Calculated properties

[DFT (LDA)] Sc4As2SbSe (P2/m): near-Fermi-level density of states (DOS, window half-width ≈ 0.4 eV) = 0.345 states/eV per atom